First-principles data

cubic SnFeSr2O6 (space group Fm-3m); DFT-r2SCAN; Curie point: 348 K; quadratic spin-wave dispersion coefficient: 261 meV Å²; exchange stiffness: 3.4 pJ/m
W2MoTe4Se2 (space group P3m1), electrons; r2SCAN with spin–orbit coupling (remark: The undoped crystal's own electrons and holes change the coefficient by 10 μV/K or more up to 10¹⁸ per cm³ at 300 K, up to 10¹⁹ at 600 K and up to 10²⁰ at 900 K, and the second set's often at heavier doping and lower temperature too. Those values hang on the gap, and on giving electrons and holes the same relaxation time. r2SCAN usually makes a gap too narrow. HSE06 gives these bands a gap of 0.38 eV); thermopower S with 1e+21 carriers/cm³ at 600 K: -54 uV/K
tetragonal ZnFeMn6N2 (space group P4/mmm); r2SCAN with spin–orbit coupling; magnetocrystalline anisotropy constant: 0.22 MJ/m³; anisotropy energy E_ani: 0.024 meV per magnetic atom
polar orthorhombic zirconium oxide, zirconium interstitial (Zr_i), under the most favorable growth conditions for the defect; r2SCAN with HSE06 band edges (remark: further charges may be stable); energy of defect formation with the Fermi level at the gap centre: 1.52 eV
ScSb/Si(111) interface; r2SCAN with HSE06 band edges (remark: this method failed its lab check); n-type Schottky barrier height: 0.27 eV; p-type Schottky barrier height: 0.85 eV
rhombohedral Mg2Sc2C (space group R-3m); DFT-r2SCAN; worst-axis ρ_0λ: 118 ×10⁻¹⁶ Ω m²
orthorhombic HgLaRbTe3 (space group Cmcm); r2SCAN+rVV10; η_Q(Rb): 0.23; η_Q(La): 0.14
orthorhombic CaSc2O4 (calcium scandate) (space group Cmcm), calcium interstitial (Ca_i), under the most favorable growth conditions for the defect; r2SCAN with HSE06 band edges (remark: further charges may be stable); defect formation energy at the valence band maximum (q = +1): 0.63 eV